Computed values

Compound & Symmetry & System & Method & Remark & Result \\
\hline
InGaZnO$_4$ (indium gallium zinc oxide) & No. 10 & Hf$_{\mathrm{In}}$–Mg$_{\mathrm{Zn}}$, Ga and Zn ordered in rows, charge +1, on the In site with 6 O at 2.17 to 2.23 Å, atom: Hf with 7 O at 2.07 to 2.33 Å, part of the defect & r²SCAN ΔSCF & such values missed their lab check, which had only other elements; the frozen core may make Hf's shifts 10 to 20% too large & core-level Hf 4f binding-energy shift (relative to Hf on Ga's site at charge +1) 0.40 eV; initial-state part of the Hf 4f shift (relative to Hf on Ga's site at charge +1) 0.45 eV; final-state (screening) part of the Hf 4f shift (relative to Hf on Ga's site at charge +1) -0.05 eV \\
hydroxylated monoclinic ZrO2(-111), with 4.5 bridging OH per nm² & - & reaction O-H* + Mo(MeCp)(CO)2(NO) → O-Mo(CO)2(NO)* + MeCpH (Mo(MeCp)(CO)2(NO) = dicarbonyl(methylcyclopentadienyl)(nitrosyl)molybdenum), 1.33 nm² cell & rev-vdW-DF2//r²SCAN+rVV10 & r2SCAN+rVV10 missed its lab check on barriers & activation barrier (from the adsorbed state) 1.04 eV; transition-state energy (relative to the separated reactants) 0.22 eV \\
free-standing slab model of the anatase (I41/amd) TiO$_2$ (100) surface containing 9 cation layers & - & clean slab & r²SCAN+rVV10 & this method missed its lab check & change from the bulk in the spacing between cation layers 1 and 2 (counted from the surface, mean of both faces) -13.2 %; change from the bulk in the spacing between cation layers 2 and 3 (counted from the surface, mean of both faces) 9.8 %; change from the bulk in the spacing between cation layers 3 and 4 (counted from the surface, mean of both faces) -4.8 %; change from the bulk in the spacing between cation layers 4 and 5 (counted from the surface, mean of both faces) 1.6 % \\
I⁻ production by DEA to gas-phase MoOI$_2$ with MoOI as the neutral fragment & - & - & PBE0-D3(BJ)//ωB97X-D3(BJ) & not checked against measurements & thermochemical threshold energy at 0 K 0.18 eV \\
clean W(110) surface & - & reaction HfCl4 → HfCl3* + Cl* at a full inhibitor layer of 1,3-diisopropylimidazol-2-ylidene (bound by IiPr → C9H15N2* + ½ H2; 1.3 per nm²), less one molecule per cell,, 1.48 nm² surface unit cell, gas-phase pressure of 10 Pa & transition-state theory on optB88-vdW//r²SCAN+rVV10 & not checked against measurements; from a constrained structure, not a true saddle; the product can fall back, so it assumes a further step that takes 1 s; with estimated vibrations & log10 of the net rate per site in s⁻¹, ignoring competing reactions (150 °C) -6.1; log10 of the net rate per site in s⁻¹, ignoring competing reactions (250 °C) -4.9; log10 of the net rate per site in s⁻¹, ignoring competing reactions (350 °C) -4.0 \\
polar orthorhombic (Pca21) Hf0.5Zr0.5O2 with Nd on 12.5% of the cation sites and compensating vacancies on 3.12% of the O sites & - & stress-free, one quasi-random Hf14Zr14Nd4O62 cell, single domain, axis 1 the long one and 3 along the polarization as counted from fluorite & DFT (r2SCAN) & not checked against measurements & piezoelectric constant e33 -0.87 C/m²; piezoelectric constant e31 -0.71 C/m²; piezoelectric constant e32 -1.19 C/m²; piezoelectric constant e15 0.07 C/m²; piezoelectric constant e24 0.68 C/m² \\
Co at the Σ11 (113)[1$\bar{1}$0] STGB in fcc Cu & - & 1.18 solute atoms/nm² & DFT (PBEsol) & the same calculation in r2SCAN missed its lab check; the solute's site lies off the boundary plane & segregation energy from its most stable site in bulk Cu (negative if bound) (most stable site) 0.04 eV \\
amorphous HfO2 on amorphous In2O3 & - & In atom (bonded to 6 O at 2.06 to 2.37 Å; 7.0 Å into the amorphous In2O3 from the interface) in a stack & hybrid DFT (HSE06) & one small model of the interface & intrinsic-atomic-orbital (IAO) charge of In (ground state) 1.26 e \\
t-phase (P42/nmc) HfO$_2$ with 12.5% Ce substitution on the cation sublattice in a clustered, adjacent-site configuration & - & Hf$_{28}$Ce$_4$O$_{64}$ supercell, cell shape and volume relaxed to zero stress & DFT (r2SCAN) & the same calculation in r2SCAN+rVV10 missed its lab check; the tetragonal cell is distorted, and is tetragonal only on average; the cell is held, and may deform if free; functionals disagree widely & mean static permittivity (at fixed strain) 29.8; lowest principal static permittivity (at fixed strain) 21.0; middle principal static permittivity (at fixed strain) 31.7; highest principal static permittivity (at fixed strain) 36.7 \\
Heusler Cu$_2$TiIn & - & r²SCAN geometry & r²SCAN + Boltzmann transport with a constant mean free path & not checked against measurements & transverse orbital magnetoresistance Δρ/ρ (averaged over three axes, with field times mean free path at 100 T nm) 0.18 %; transverse orbital magnetoresistance Δρ/ρ (averaged over three axes, with field times mean free path at 1000 T nm) 9.9 %; longitudinal orbital magnetoresistance Δρ/ρ (averaged over three axes, with field times mean free path at 100 T nm) 0.26 %; longitudinal orbital magnetoresistance Δρ/ρ (averaged over three axes, with field times mean free path at 1000 T nm) 14 % \\
reaction Al(N(CH3)2)Cl2* → AlCl2* + N(CH3)2* on Al-terminated θ-CuAl2(001) & - & - & optB88-vdW//rev-vdW-DF2 & the same calculation in rev-vdW-DF2 missed its lab check & activation barrier from the adsorbed reactant 0.98 eV; energy of the transition state relative to the gas-phase reactant -1.39 eV \\
La$_2$C$_3$ (dilanthanum tricarbide) & No. 220 & r²SCAN geometry & HSE06 + Boltzmann transport with a constant mean free path & not checked against measurements & transverse orbital magnetoresistance Δρ/ρ (averaged over three axes, with field times mean free path at 100 T nm) 3.3 %; transverse orbital magnetoresistance Δρ/ρ (averaged over three axes, with field times mean free path at 1000 T nm) 89 %; longitudinal orbital magnetoresistance Δρ/ρ (averaged over three axes, with field times mean free path at 100 T nm) 1.4 %; longitudinal orbital magnetoresistance Δρ/ρ (averaged over three axes, with field times mean free path at 1000 T nm) 15 % \\
OH-terminated amorphous HfO$_2$ (6.7 OH nm⁻²) & - & reaction [C4H9S]* + HfCp(NMe2)3 → NMe2* + [C4H9S]Hf(C5H5)(NMe2)2 (HfCp(NMe2)3 = (cyclopentadienyl)tris(dimethylamido)hafnium) at a full inhibitor layer of butanethiol (bound by BuSH + OH* → C4H9S* + H2O; 3.3 per nm²), 1.19 nm² of surface per supercell & r²SCAN+rVV10 & not checked against measurements; one patch of a glass that a learned potential made & reaction energy (from the separated reactants to the adsorbed products) -0.39 eV; reaction energy (from the separated reactants to the separated products) 0.04 eV \\
amorphous phase of In-Ga-Zn-O with 2:2:1 cation stoichiometry & - & O atom (bonded to 3 Ga at 1.87 to 1.95 Å), quenched sample no. 7, free of defects & LAK on r²SCAN geometries & such values missed their lab check; a learned potential made the glass & quadrupole coupling C_Q of ¹⁷O 6.09 MHz \\
amorphous Al$_2$O$_3$ with a surface F density of 7.2 nm⁻² & - & reaction MoO2Cl2 → MoO2Cl* + Cl* at a full inhibitor layer of aniline (bound by aniline → aniline*; 0.9 per nm²), 1.11 nm² surface unit cell, gas-phase pressure of 10 Pa & transition-state theory on r²SCAN+rVV10 & not checked against measurements; from a constrained structure, not a true saddle; in the adsorbed product the ligand only bridges to the surface; one patch of a glass that a learned potential made; the constraint may raise the top; the slab has a lower form; with estimated vibrations & log10 of the reverse rate constant in s⁻¹ (400 °C) 10.9 \\
the aqueous cleavage of the Si-O bond of Si(OSiH3)(OH)2-OSiH3 (a cluster model of SiO2) by water (helped by NH4⁺) & - & 3 further explicit waters, etchant at 1 mol/L, associative path & ωB97M-V/SMD//B3LYP-D4 & this method missed its lab check & electronic energy of the reactant complex relative to the separated reactants -51.3 kJ/mol; electronic energy of the first transition state relative to the separated reactants (Si-O forms) -10.2 kJ/mol; electronic energy of the first intermediate relative to the separated reactants (adduct) -14.0 kJ/mol; electronic energy of the second transition state relative to the separated reactants (H transfer) 16.7 kJ/mol; electronic energy of the second intermediate relative to the separated reactants (adduct) 4.9 kJ/mol; electronic energy of the third transition state relative to the separated reactants (H transfer) 6.3 kJ/mol \\
the gas-phase dissociative electron attachment e⁻ + AlHCl → AlCl + H⁻ & - & - & ωB97M-V//ωB97X-D3(BJ) & not checked against measurements & thermochemical threshold energy at 0 K 0.58 eV \\
Si-C bond breaking in the Si(OH)$_3$-CH$_2$SiH$_3$ model cluster for SiC or SiCO (etchant: HF, solvent: water) & - & with 3 extra water molecules treated explicitly, 1 mol L⁻¹ etchant, via a dissociative pathway & DLPNO-CCSD(T)/CBS//B3LYP-D4 plus ωB97M-V/SMD solvation & this method missed its lab check; in ωB97M-V/SMD it lies below a neighboring minimum, so is no barrier from that side & Gibbs energy of the second transition state relative to the separated reactants (Si-C breaks and H transfer, 25 °C) 166.6 kJ/mol \\
van der Waals stack of two oppositely oriented PtS$_2$ monolayers in the AbC AcB arrangement & - & anion sites in capitals, lowest plane first, at a biaxial strain of -4% & DFT (LDA) & not checked against measurements & interlayer spacing between the facing atomic planes 2.763 Å; electrostatic potential step (vacuum above minus below) 128.1 mV; interlayer shear mode of rigid layers 21.1 cm-1; interlayer breathing mode of rigid layers 29.0 cm-1; mean electrostatic potential at the upper layer's atoms minus the lower's 117.5 mV \\
Si-O bond-breaking step in wet etching of SiO$_2$ (modeled by the Si(OH)$_3$-OSiH$_3$ cluster) by liquid water & - & in pure water, 6 extra waters treated explicitly, associative pathway other than the most favorable one found & ωB97M-V/SMD//B3LYP-D4 & this method missed its lab check & Gibbs energy barrier at 25 °C (largest rise from the reactants or any minimum reached first) 78.0 kJ/mol \\
S substituting for Se in free-standing monolayer 1T-ZrSe$_2$ & - & - & hybrid DFT (HSE06) & not checked against measurements & formation energy when neutral (from α-S and solid Se) -0.30 eV \\
amorphous phase of In-Ga-Zn-O with 1:3:6 cation stoichiometry & - & Ga atom (neighbours O at 1.80, 1.81 and 1.87 Å; H at 1.65 Å; nearest metal Zn at 2.64 Å; 1.65 Å from the defect) at an O vacancy holding one H (charge +1; as H on metal; the missing O was bonded to 2 Ga and 2 Zn; nearest metals Ga at 1.9 Å, Zn at 2.1 Å, Zn at 2.5 Å, Ga at 3.0 Å and Zn at 3.1 Å) & LAK on r²SCAN geometries & such values missed their lab check; a learned potential made the glass & quadrupole coupling C_Q of ⁷¹Ga 15.4 MHz; field-gradient asymmetry η 0.43 \\
aqueous SiH(GeH$_3$)(SiH$_3$)-GeH$_3$ + HF$_2$⁻ reaction (Si–Ge cleavage, SiGe cluster model) & - & 1 M etchant, 3 more waters treated explicitly, associative channel & LC-ωPBE-D3(BJ)/SMD//B3LYP-D4 & this method missed its lab check; the change with temperature is unreliable; ωB97M-V's barriers for Ge and SiGe are far above those from measured etch rates & log10 of the Eyring rate per bond in s⁻¹ (80 °C, 1 mol/L of etchant) -5.4 \\
an isolated pair of neutral K and Kr atoms & - & lowest electronic state found, relative to the separate atoms & scalar-relativistic Hartree-Fock & not checked against measurements & interaction energy (1.2 Å apart) 73.22 eV; interaction energy (1.3 Å apart) 53.81 eV; interaction energy (1.4 Å apart) 40.51 eV; interaction energy (1.5 Å apart) 30.29 eV; interaction energy (1.6 Å apart) 22.50 eV; interaction energy (1.8 Å apart) 12.27 eV \\